r2SCAN+rVV10 run on H-covered Rh(111) at a coverage of 24.1 H atoms/nm², starting from the clean surface, removal of one surface atom as RhH(g), 0.75 nm² cell (remark: not checked against measurements; a rebuilt layer, which a real surface needn't reach; an upper bound; r2SCAN+rVV10's magnetism here may be an artefact) finished: removal energy at the easiest site found, with any ligands taken from the surface = 5.31 eV
r2SCAN+rVV10 run on hydroxylated α-Al2O3(0001), with 15.3 bridging OH per nm², reaction O-H* + O-In(OH)2* → (O)2In(OH)* + H2O (condensation; following O-H* + InMe3 → O-InMe2* + CH4 and then O-InMe2* + H2O → O-InMe(OH)* + CH4 and then O-InMe(OH)* + H2O → O-In(OH)2* + CH4; the grafted In is bonded to one O and two OH of the surface), 1.37 nm² cell (remark: not checked against measurements) finished: E(separated products) − E(initial state) = 1.43 eV, ΔE (reaction, separated products, best site found) = 0.99 eV, ΔE_rxn to the adsorbed products, prior to product desorption = 0.64 eV, desorption energy of the gas-phase product = 0.79 eV
rev-vdW-DF2 run on unpassivated θ-TaN(0001), Ta-terminated, ordered monolayer of the amine C10H6F17N (R-NH2 → RNH2*, R = 1H,1H,2H,2H-perfluorodecyl), 2.69 molecules per nm², 1 per cell finished: number of tail bonds in the gauche conformation = 0 per cell, average number of bonds between adsorbate and surface, Nb = 1 per molecule, distance from the adsorbed molecule's N to the surface Ta it is bonded to = 2.34 Å
PBE0-D3(BJ) on r2SCAN+rVV10 geometries run on amorphous fluorinated silicon oxide (SiOF) with 7 at.% fluorine (simulation cell Si36F8O68), reaction Si-F + H2S → Si-SH + HF of one molecule with one Si-F bond, at one 1.58 Å bond picked as typical, with the attacked Si bonded to F at 1.58, O at 1.60, O at 1.62 and O at 1.62 Å, and the leaving F to 1 Si (remark: the same calculation in r2SCAN+rVV10 missed its lab check on reaction energies; the glass is a bond-switching model) finished: reaction energy ΔE (from the isolated molecule and bare glass, byproduct released as gas, negative if favorable) = 0.92 eV